DFT results

With ωB97M-V//ωB97X-D3(BJ), we obtain for gaseous Rh(C2H4)⁺ (triplet, cation of: (ethylene)rhodium) (remark: the singlet is spin-contaminated, so the true gap is probably about twice this) a singlet–triplet electronic energy gap (E_S − E_T) of 0.30 eV.